We ran PET-MAD-S 1.6 (machine-learned potential) on TaW4Ti3 in Cmmm (remark: without LO-TO splitting) and found that its highest phonon wavenumber at q = 0 (without LO–TO splitting) is 212 cm-1. We ran PBEsol on Li4SrSe2I2 in P4/mmm (remark: without LO-TO splitting) and found that its highest phonon wavenumber at q = 0 (without LO–TO splitting) is 412 cm-1. When CuAu-ordered Ga2AsSb ((001) in-plane biaxial strain of +3%) is calculated with PET-OMat-S (machine-learned potential) (remark: without LO-TO splitting), the highest phonon wavenumber at q = 0 (without LO–TO splitting) is 219 cm-1. We ran PET-OMat-S (machine-learned potential) on Co3NiGeSi3 in R3 (remark: without LO-TO splitting) and found that its highest phonon wavenumber at q = 0 (without LO–TO splitting) is 405 cm-1. When Li6ZnO4 in P42/nmc (+1.5% biaxial strain in the (001) plane, other dimensions held) is calculated with PBE (remark: without LO-TO splitting), the highest phonon wavenumber at q = 0 (without LO–TO splitting) is 655 cm-1. When GaS (P63/mmc) is measured, the highest zone-centre phonon is 360.7 cm⁻¹ (β, 293 K, A1g, Raman-active modes, Raman scattering). When beta-gallium monosulfide is calculated with PET-OMAD-S+D3(BJ) (machine-learned potential) (remark: without LO-TO splitting), the highest phonon wavenumber at q = 0 (without LO–TO splitting) is 367 cm-1. When HfCrCN in R3m is calculated with MACE-MPA-0 (machine-learned potential) (remark: without LO-TO splitting), the highest phonon wavenumber at q = 0 (without LO–TO splitting) is 496 cm-1. We ran MACE-MPA-0+D3(BJ) (machine-learned potential) on AlSi2NbO8 in I-4m2 (remark: without LO-TO splitting) and found that its highest phonon wavenumber at q = 0 (without LO–TO splitting) is 1033 cm-1.